| Formula | Case | Functional | Remark | ΔE_rxn per atom removed (overall reaction) [eV] |
|---|---|---|---|---|
| α-Al₂O₃(0001) slab with a fluorinated surface holding 15.3 F per nm² | reaction Al* + 3 F* + Si(CH3)3(OCH3)(g) → Al vacancy + AlF2(OCH3)(g) + SiF(CH3)3(g) at a top Al atom (originally bonded to 3 O and 3 F), 1.37 nm² cell | rev-vdW-DF2//r2SCAN+rVV10 | r2SCAN+rVV10 missed its lab check on which materials etch | 3.97 |